| Crystal | Symmetry | Case | Functional | Vacancy-induced Δμ_tot [μB] |
|---|---|---|---|---|
| CsCuZrSe3 | Cmcm | neutral vacant copper site | r2SCAN | 0.00 |
| MnCo2Ga3 | P-3m1 | neutral Mn vacancy | r2SCAN | -5.34 |
| ordered Mg0.8Zn0.2Se | P21 | neutral vacant zinc site | r2SCAN | 0.00 |
| Ag2SiSeS2 | Imm2 | neutral vacant silver site | r2SCAN+rVV10 | 0.00 |
| Zr7N8 | P-1 | neutral vacant nitrogen site | r2SCAN | 0.00 |
| Ni2HfSb | P63/mmc | neutral Ni vacancy | r2SCAN | 0.00 |
| Ba4Zr3O10 | I4/mmm | neutral vacant zirconium site | r2SCAN | 0.00 |
| Cu2HgSnTeSe3 | Cm | neutral vacant copper site | r2SCAN+rVV10 | 0.00 |
| Heusler Ni2ZrAl | - | neutral vacant nickel site | r2SCAN | 0.00 |
| RbInTe | P63mc | neutral In vacancy | r2SCAN+rVV10 | 0.00 |
| CuGaTeSe | Cc | neutral Cu vacancy | r2SCAN | 0.00 |
| ordered Hf0.5Zr1.5N | P-3m1 | neutral vacant nitrogen site | r2SCAN | -1.66 |
| ordered AgInSe0.5S1.5 | C2 | neutral vacant indium site | r2SCAN | 0.82 |
| Cu3AlS4 | I-42m | neutral Cu vacancy | r2SCAN | 0.00 |
| MnPd4Al3 | R-3m | neutral Al vacancy | r2SCAN | -0.10 |
| ZrSnO4 | Cmmm | neutral vacant oxygen site | HSE06 | 0.00 |